| Compound | Symmetry | System | Functional | Result | measured |
|---|---|---|---|---|---|
| BeFe2Si | I4/mmm | - | PBEsol+DMFT at 600 K with a fixed double counting | magnetic-ion contribution to the states at the poorer edge of the DMFT gap (0 if there is no gap or a wide band sets it) 0.00 %; site-averaged persistent magnetic moment μ_Fe in DMFT 0.45 μB | - |
| S3Ta | C2/m | - | r2SCAN+rVV10 | net spin moment 0.0 μB/atom | - |
| Ag2BaRbTe4 | I4mm | - | r2SCAN+rVV10 | density ρ 6.21 g/cc; signed distance to the hull of all other phases (positive above) -4 meV atom⁻¹; cohesive energy E_c 3.29 eV atom⁻¹; DOS at E_F 0.25 per eV per atom | - |
| AsSb3Te3 | R-3m | - | r2SCAN+rVV10 | shear modulus 22.1 GPa; Young's modulus 55 GPa | - |
| Ba2SiTe4 | P21/m | - | derived from the RPA on the volume (on r2SCAN's orbitals) | mass density ρ within the random phase approximation (RPA) 5.20 g/cc | density 5.2 g/cm³ (monoclinic, calculated from lattice parameters, X-ray) |
| Al2MgS2Te2 | R-3m | - | HSE06 | theoretical minimum direct energy gap 3.64 eV; theoretical E_g^SOC 2.80 eV | - |
| P10Si7Sr | P1 | - | HSE06 | theoretical minimum direct energy gap 1.48 eV | - |
| Ba2CoLa2O12Te2 | R-3 | - | HSE06 | theoretical minimum direct energy gap 3.98 eV | - |
| β-CoGa | - | double counting: fixed, bands: r2scan, kelvin: 600 | r2SCAN+DMFT at 600 K with a fixed double counting | magnetic-ion contribution to the states at the poorer edge of the DMFT gap (0 if there is no gap or a wide band sets it) 0.00 % | - |
| Mg4Ni2Sc | I4/mmm | no spin | r²SCAN | density ρ 3.56 g/cc; cohesive energy E_c 2.79 eV atom⁻¹; DOS at E_F 0.741 per eV per atom | - |
| Mg6MnO8 | Fm-3m | - | HSE06 | formation energy per atom -2.6 eV atom⁻¹ | - |
| AgF6Sn | P-1 | - | HSE06 | theoretical energy gap 2.9 eV | - |
| BaGa2Se6Si | P1 | (01-2) slab | r²SCAN | surface energy γ 0.5 J m-2 | - |
| cubic GeMg2 | - | - | r²SCAN | V/N 22 Å³ per atom | - |
| O6Si2Zr | C2/c | - | AFQMC on cohesion (against r2SCAN) | change in cohesive energy on going from DFT to auxiliary-field QMC 0.03 eV atom⁻¹ | - |
| Sb2Se | P-3m1 | - | rev-vdW-DF2 | V/N 29 Å³ per atom | - |
| VNiAs | Pnma | - | r²SCAN | theoretical energy gap 0.0 eV | - |
| CuKTe2Zn | I-4m2 | - | the RPA on the volume (on r2SCAN's orbitals) | V_RPA 27.09 Å³ per atom | - |
| GaNd2Os2 | Immm | - | r²SCAN | density ρ 11.17 g/cc; signed distance to the hull of all other phases (positive above) 69 meV atom⁻¹; DOS at E_F 0.82 per eV per atom | - |
| BaMg2Sb2 | P-3m1 | - | diffusion Monte Carlo on cohesion (with LDA's fixed nodes, against r2SCAN+rVV10) | cohesive energy correction ΔE_coh from diffusion quantum Monte Carlo -0.29 eV atom⁻¹ | - |
| AlC3Th3 | P4/mmm | (110) slab | r²SCAN | surface energy γ 1.1 J m-2 | - |
| CdZnMnTe3 | Imm2 | - | r²SCAN | formation energy per atom -0.6 eV atom⁻¹ | - |
| Hf2O | Pnnm | - | r²SCAN | compression modulus 183 GPa | - |
| CrNb3S6 | P6322 | (0001) slab | r2SCAN+rVV10 | surface energy γ 1.0 J m-2 | - |